Calculated properties

DFT-r2SCAN predicts that WNi2Rh6 (space group C2/m) has a mean Bader charge (W) of 1.10 e, a mean Bader charge (Ni) of 0.08 e and a mean Bader charge (Rh) of -0.21 e. DFT-r2SCAN predicts that LaYAu2 (space group P4/mmm) has a states at the Fermi level of 0.65 per eV per atom. r²SCAN+rVV10 gives C8H8CdN6S2 (space group P2_1/c) a distance to the next valence band of 0.02 eV. DFT-r2SCAN gives RhPtP (space group F-43m) a mean Bader charge (Rh) of 0.07 e, a mean Bader charge (Pt) of -0.28 e and a mean Bader charge (P) of 0.21 e. DFT-r2SCAN predicts that VRuAg2 (space group P4/nmm) has an interband ε2 (3 eV) of 15 and an interband ε2 (5 eV) of 8.2. r²SCAN with spin–orbit coupling gives NaLi3Mg4F12 (space group Im-3) a valence split off energy of 0.014 eV, a valence spin splitting of 0.00 meV, a valence spin splitting coefficient α of 0.00 eV Å, a conduction spin splitting of 0.00 meV and a conduction spin splitting coefficient α of 0.00 eV Å. r²SCAN shifted to the HSE06 gap predicts that Y3AlO6 (space group Cmc2_1) has a refractive index at 589 nm (along a) of 1.90, a refractive index at 589 nm (along b) of 1.89 and a refractive index at 589 nm (along c) of 1.90. r²SCAN+U+rVV10 gives FrVOCl4 (space group C2) an energy above hull of 3 meV/atom, a density of 3.76 g/cm³ and a formation energy with spin-orbit coupling of -1.709 eV/atom. r²SCAN+U predicts that K2AcPuO6 (space group P2_1/c) has a sizes of spin moments (with spin-orbit coupling, Pu) of 1.17 μB. DFT-r2SCAN gives NaLi2TiF8 (space group P2/m) a hole mass (at 4° from a) of 7.8 m_e and a hole mass (at 4° from the normal to the ab plane) of 24 m_e. r²SCAN+rVV10 gives Na2SrCdAs2 (space group Pmc2_1) an energy above hull of 0.0 meV/atom, a cohesive energy of 2.77 eV/atom and a density of 4.44 g/cm³. r²SCAN+rVV10 gives C12H10Cu2N4O8 (space group P21/c) a bulk over shear modulus of 1.90, a longitudinal sound speed of 3.66 km/s, a transverse sound speed of 2.04 km/s, a mean sound speed of 2.27 km/s, a Debye temperature of 318 K and a minimum lattice thermal conductivity of 0.95 W/(m K).